Simulation summary

- Mg2Ga5 (space group I4/mmm), neutral Mg-on-Ga antisite (9-fold site), 28-atom cell, Ga-rich: r²SCAN formation energy 0.51 eV
- Ti3GaC (space group Pm-3m), neutral Ga interstitial, 40-atom cell, from the pure elements: HSE06 (remark: doubtful: it includes the strain energy of another functional's geometry) formation energy 4.21 eV
- rhombohedral NbW2Mo3Co7 (space group R3m), neutral Co-on-Nb antisite defect, 52-atom cell, from the pure elements: MACE-MPA-0 (machine-learned potential) formation energy 0.59 eV
- monoclinic Hf4GaN2 (space group P21/m), neutral N-on-Ga antisite defect, 28-atom cell, from the pure elements: SevenNet-0 (machine-learned potential) formation energy -1.15 eV
- hexagonal Ni5Ge3 (space group P63/mcm), neutral Ni vacancy (8-fold site), 32-atom cell, Ni-rich: MS-B86bl (remark: doubtful: it includes the strain energy of another functional's geometry) formation energy 0.52 eV
- CaLa3Te4 (space group Cmmm), neutral Te vacancy (next to 1 Ca and 5 La), 32-atom cell, from the pure elements: optB88-vdW (remark: doubtful: it includes the strain energy of another functional's geometry) formation energy 4.04 eV
- HfRhAs (space group Pnma), neutral As vacancy, 24-atom cell, from the pure elements: MACE-MPA-0 (machine-learned potential) formation energy 2.26 eV
- monoclinic Ir3PtNi4Si8 (space group Pm), neutral Ni vacancy (site 2 of 4), 32-atom cell, from the pure elements: PET-OMat-S (machine-learned potential) formation energy 2.35 eV